Computed values

Q: What does r2SCAN+U give for Ca2MnO4 in Pbam?
A: The AFM–PM transition temperature T<sub>N</sub> is 23 K and the highest magnon speed is 0.94 km/s.
Experimentally, Ca2MnO4 (K2NiF4 type) has a Néel temperature of 114 K (weak ferromagnetism appears at ordering).

Q: What does DFT (r2SCAN) give for Ba<sub>2</sub>Mg<sub>3</sub>GaGe<sub>4</sub> in P-4m2, #115?
A: The elastic anisotropy index Aᵁ is 0.19.